DFT results

r2SCAN meta-GGA gives Pt₅GaP(1 1 1) (space group P4/mmm) a specific surface energy of 1.58 J/m^2. a photodiode's simulation (drift-diffusion, with HSE06's gap and AMSET on r2SCAN's bands) gives SiSe₂ (space group P2₁/c) a PD bandwidth of 7.00 GHz, a bandwidth-efficiency product (BEP) of 7.00 GHz, a photocurrent density at saturation of 405.4 A/cm² and a photodiode quantum efficiency (QE) at 213 nm of 100 %. r2SCAN meta-GGA predicts that Ag₂HgSiS₄ (space group I4̄2m) has a magnetic moment per atom of 0.00 μ_B/atom. Boltzmann equation in r2SCAN+rVV10, with Se's mass set to 200.6 predicts that Si2Se (space group Cmcm) (temperature: 300, mass of: Se, mass: 200.6) (remark: without scattering by electrons) has a r2SCAN lattice thermal conductivity κ_lat in the b direction at room temperature from the Boltzmann transport equation with one element's mass altered of 1.27 W/mK and a lattice thermal conductivity along the c axis at room temperature (BTE, r2SCAN, one element's mass modified) of 22.55 W/mK. r2SCAN meta-GGA gives Y₃As₂Te (space group P3̄m1) a transport spin polarisation P_t (negative for minority spin) of 0.00 %, a min. plasma freq. over all directions of 2.07 eV, a largest principal plasma frequency of 3.90 eV, a ρ × λ of 30.3 10⁻¹⁶ Ω m², a ρλ figure of merit along the optimum axis of 23.2 10⁻¹⁶ Ω m² and a resistivity × electron MFP, worst axis of 78.7 10⁻¹⁶ Ω m². DFT (PBEsol) predicts that BaCo₂Ge₂ (space group I4/mmm) has a G of 43 GPa and a Young's modulus (Y) of 108 GPa. r2SCAN+rVV10, with independent particles gives Bi5Se8 (space group F-43m) a thin-film extinction coefficient (k) at λ = 193 nm of 1.79 and a film RI at 193 nm of 0.89. HSE06 hybrid DFT gives defect chalcopyrite ZnGa2S4 (space group I-4) (temperature: 300) a κ_L,c (300 K, BTE, HSE06) of 18.94 W/mK. r2SCAN meta-GGA gives Y₂ZnS (space group Cmcm) a volume of 22.4 Å³ per atom. HSE06 hybrid DFT predicts that RuB₂ (space group Pnma) has a computed smallest direct band-gap energy E_g,dir of 1.03 eV. r2SCAN+rVV10 predicts that Hg₄TeSeS₂(1 1 0) (space group I4̄2m) has a specific surface energy of 0.30 J/m^2. r2SCAN+rVV10 predicts that BaSc₂O₂(1 0 7) (space group I4/mmm) has a specific surface energy of 0.85 J/m^2. r2SCAN meta-GGA predicts that AgIn (space group Pm3̄m) has a calculated density of 8.93 g/cc, an energy relative to the most stable decomposition products of 110 meV per atom, a cohesion energy of 2.59 eV per atom and a total density of states (TDOS) at E_F of 0.35 per eV per atom. r2SCAN meta-GGA predicts that ScIn₂S₄ (space group Imma) has a formation energy from the elements of -1.18 eV per atom. r2SCAN meta-GGA gives Fe₅Pt₄ (space group I4/mmm) a K_0 of 207 GPa. r2SCAN meta-GGA gives BaGaBi₂ (space group C2/c) a calculated density of 7.75 g/cc, an energy relative to the most stable decomposition products of 54 meV per atom, a cohesion energy of 2.94 eV per atom and a total density of states (TDOS) at E_F of 0.42 per eV per atom. r2SCAN meta-GGA predicts that TbDy₂Ru(1 0 0) (space group Pnma) has a specific surface energy of 1.15 J/m^2. Boltzmann equation in PET-MAD, on a structure that the potential relaxed and DFT didn't gives SnW₂O₈ (space group P2/c) (temperature: 300) an average lattice thermal conductivity at room temperature from the Boltzmann transport equation with a machine-learned potential of 7.98 W/mK, a largest principal value of the lattice thermal conductivity tensor at room temperature (machine learning interatomic potential, phonon BTE) of 9.17 W/mK, a lowest directional lattice thermal conductivity at room temperature from the Boltzmann transport equation with a machine-learning interatomic potential of 7.02 W/mK, a ratio of κ_L along the most conductive direction to that along the least conductive at room temperature (Boltzmann transport, ML interatomic potential) of 1.31, a κ_L,avg (300 K, isotopically pure, BTE, MLIP) of 8.03 W/mK and a MLIP-predicted mean relative line width of the phonon modes at room temperature from the Peierls-Boltzmann equation of 1.35 %. r2SCAN meta-GGA predicts that Ti₃Si₄ (space group Cmcm) has a spectral bandwidth of optical hyperbolicity of 0.00 eV, a C* of 4, a lightness L* of 77, a color coordinate a* of 2, a b* color value (+ yellow, − blue) of 3 and a minimum plasma frequency over polarization directions of 2.19 eV. phonons alone in r2SCAN, at 300 K predicts that YMg2In3 (space group Cmmm) has a r2SCAN electron mean free path at room temperature, including any spin-orbit correction of 11.3 nm and an intrinsic (phonon-limited) resistivity ρ at room temperature of 13.59 micro-ohm cm. Boltzmann equation in r2SCAN, with Hg's mass set to 112.4 predicts that Hg₂BeTe₃ (space group Cmc2₁) (temperature: 300, mass of: Hg, mass: 112.4) has an orientation-averaged phonon thermal conductivity at room temperature from the Boltzmann transport equation using r²SCAN and a modified mass for one element of 1.05 W/mK, a maximum directional κ_L at room temperature from the r2SCAN phonon Boltzmann transport equation with one element's mass modified of 1.17 W/mK, a lattice thermal conductivity along the least conductive direction at room temperature (BTE, r2SCAN, one element's atomic mass modified) of 0.93 W/mK, a lattice thermal conductivity anisotropy κ_max/κ_min at room temperature with one element's mass changed (BTE, r2SCAN) of 1.26, a κ_lat (avg., isotopically pure, 300 K, r2SCAN-BTE, mass of one element modified) of 1.06 W/mK and a r²SCAN BTE mode-averaged phonon linewidth normalized by frequency at room temperature with mass substitution on one element of 4.35 %. r2SCAN+rVV10 predicts that LaBi₃Te₆ (space group R3m) has a calculated density of 7.04 g/cc, an energy relative to the most stable decomposition products of 50 meV per atom and a cohesion energy of 3.29 eV per atom. r2SCAN meta-GGA gives the (102) surface of Ca3PbSe4 (space group Pmmm) a specific surface energy of 0.38 J/m^2. r2SCAN meta-GGA gives CoNi₂B (space group Pnma) a K_0 of 239 GPa. r2SCAN meta-GGA predicts that Sm₃TiSb₅(112̄0) (space group P6₃/mcm) has a specific surface energy of 0.66 J/m^2. isotropic Eliashberg theory in PBEsol, with spin-orbit coupling predicts that Zr₆ZnBi₂ (space group P6̄2m) has an isotropic Migdal–Eliashberg critical temperature including the spin-orbit interaction of 0.0 K. r2SCAN meta-GGA predicts that PbAl₂S₄ (space group I422) has a formation energy from the elements of -1.10 eV per atom. r2SCAN meta-GGA predicts that Zr₃SnO₈ (space group P4̄3m) has a calculated density of 6.41 g/cc, an energy relative to the most stable decomposition products of 48 meV per atom and a cohesion energy of 6.81 eV per atom. r2SCAN+U+rVV10 predicts that AlCrCl₆ (space group C2) has a K_0 of 24 GPa. r2SCAN meta-GGA predicts that the (105) surface of BaSr2Ag4 (space group Immm) has a specific surface energy of 0.55 J/m^2. r2SCAN, of the electrons alone, at long wavelengths gives KCuZnTe₂ (space group I4̄m2) a Δn of 0.264 and an optical index n of 2.583. r2SCAN meta-GGA gives LuZr2N3 (space group Immm) a G of 168 GPa and a Young's modulus (Y) of 409 GPa.